Computed values

crystal  space group  theory  bulk modulus [GPa]
Ti5VFe4  P4/mmm  r2SCAN  177
AcVO4  P21/c  r²SCAN+rVV10  103
NaLa3Te4  I4/mmm  r²SCAN+rVV10  51
cobalt pyrovanadate (Co2V2O7)  P21/c  r2SCAN  114
MgPd4  I4/m  r2SCAN  151
Mg3MnO4  I4/mmm  r²SCAN+U  163
Sr3Pd2Au3  Cmcm  r2SCAN  41
Ti3NbAl2  P-3m1  r2SCAN  130
Ca2Ga2SeS4  P-3m1  r²SCAN+rVV10  43
AgCuZnGeTe4  I-4  r²SCAN+rVV10  53
Ga2SnO4  Ama2  r2SCAN  61
B8O  Cm  r2SCAN  216